r2SCAN run on Fe4CaSi6 in #121 finished: in-plane electron effective mass m*ab = 2.8 m₀, electron effective mass along [001] = 1.3 m₀
r2SCAN+rVV10 run on C14H19NO2 in #4 finished: electron effective mass at 7° from [10−1] = 2.2 m₀, electron effective mass at 11° from [101] = 5.3 m₀, electron mass parallel to the b-axis = 20 m₀
r2SCAN+rVV10 run on C16H20O2 in #2 finished: effective mass mn* for electrons 6° away from the a axis = 2.5 m₀, conduction-band effective mass 4° off the ac-plane normal = 12 m₀, electron effective mass me* at 7° from c = 32 m₀
r2SCAN+rVV10 run on NbCs2SBr5 in #107 finished: in-plane electron effective mass m*ab = 1.2 m₀, electron effective mass along [001] = 17 m₀
r2SCAN+U run on Au2MnF8 in #14 finished: electron effective mass at 27° from [101] = 1.0 m₀, electron effective mass at 10° from [10−1] = 2.7 m₀
r2SCAN+rVV10 run on HgNaKS2 in #67 finished: electron mass parallel to the b-axis = 0.27 m₀, electron effective mass along [001] = 0.54 m₀, electron mass parallel to the a-axis = 0.70 m₀
r2SCAN run on stannite SnFeCu2S4 finished: in-plane electron effective mass m*ab = 0.74 m₀, electron effective mass along [001] = 4.1 m₀
r2SCAN run on TlCdF3 in R3c finished: in-plane electron effective mass m*ab = 0.66 m₀, electron effective mass along [001] = 0.62 m₀